CaLa2RhO6 [R-3], -0.75% biaxial strain in the (0001) plane
functional: OFR2
remark: doubtful: the average over energy may be far from the value at the Fermi level itself, and can even change the other way
density of states within about 0.2 eV of the Fermi level: 0.522 states/eV per atom

TaPd8 [I4/mmm]
functional: PBEsol
volume: 14.7 Å³/atom

Hf2PdZn [Fm-3m]
functional: PET-MAD-S 1.6 (machine-learned potential)
energy of formation: -0.35 eV/atom

brookite TiO2, +6.75% shear strain between [010] and [001]
functional: AM05
computed band gap: 2.43 eV
observed: unstrained TiO2 (brookite, Pbca): band gap 3.0 eV

CuZn5O6 [P3m1]
functional: HSE06
computed band gap: 0.00 eV

HfZr3Pb2As2 [P-3m1], P-3m1 order with 17% unlike pairs
functional: PBEsol
energy of formation: -0.68 eV/atom

Ca2ZnO3 [P-3m1], on the lattice of Ca2CdO3
functional: r²SCAN
computed band gap: 3.06 eV

FeCuGa2 [P4/mmm], +2.4% uniaxial strain along [001]
functional: r²SCAN
remark: doubtful: it relaxed to a cell whose proportions differ from the given one's by over 8%
volume: 13.2 Å³/atom

Hg2Mg3Se4Te [Imm2]
functional: r²SCAN
density: 5.293 g/cm³
mean distance to the nearest neighbour: 2.631 Å
lattice constant a: 4.356 Å
lattice constant b: 4.361 Å
lattice constant c: 30.31 Å
mean distance from the Mg site to its 4 nearest neighbours: 2.618 Å

Co3GaAl2In [C2/m]
functional: r²SCAN
density of states within about 0.2 eV of the Fermi level: 0.397 states/eV per atom
spin polarisation near the Fermi level: 25.74 %
largest spin moment on one atom: 0.484 μB

Ca2GeSe4 [P2_1/m]
functional: HSE06
density: 4.208 g/cm³
mean distance to the nearest neighbour: 2.523 Å
lattice constant a: 6.870 Å
lattice constant b: 7.015 Å
lattice constant c: 8.029 Å
β of the conventional cell: 107.1 °

CsLiSe [Cmcm]
functional: PBEsol0
computed smallest direct gap: 3.348 eV